Simulation summary

Within optB86b-vdW, the ML SnS₂/ML In₂Te₃ vdW heterostructure (In₂Te₃ in the polar α-In₂Se₃ phase) (2×2 on √3×√3R30° cells, polar layer strained, change on switching the dipole from away from SnS₂ to toward it) (remark: not checked against measurements; rough, as the gap is nearly or fully closed) is found to have a change in the electrostatic potential jump across the slab (upper minus lower vacuum) of 0.997 V, a change in conduction band alignment (CBM of SnS₂ referenced to the polar layer's CBM) of -0.185 eV and an average ESP shift at SnS₂ sites relative to polar-layer sites of 0.162 V.
Within optB86b-vdW, the ML GaSe/ML Al₂Se₃ vdW heterostructure (Al₂Se₃ in the polar α-In₂Se₃ phase) (commensurate 1×1 on 1×1 cell with the polar layer strained, on reversal of that layer's dipole to point toward GaSe instead of away) (remark: not checked against measurements) is found to have a change in the electrostatic potential jump across the slab (upper minus lower vacuum) of 3.407 V, a change in conduction band alignment (CBM of GaSe referenced to the polar layer's CBM) of -1.701 eV and an average ESP shift at GaSe sites relative to polar-layer sites of 1.671 V.